Computed values

Q: What does HSE give for C on Si's site with added H near the interface of pseudomorphic Si0.75Ge0.25 on Si(001) (3.4 Å from interface 1 on the Si side) (remark: one site in one model; not checked against measurements)?
A: The binding energy (positive if bound) relative to interstitial H 6.8 Å into the Si (Fermi level at the VBM of Si0.75Ge0.25) is 0.52 eV, the binding energy (positive if bound) relative to interstitial H 6.8 Å into the Si (Fermi level at mid-gap of Si0.75Ge0.25) is 0.97 eV and the binding energy (positive if bound) relative to interstitial H 6.8 Å into the Si (Fermi level at the CBM of Si0.75Ge0.25) is 0.75 eV.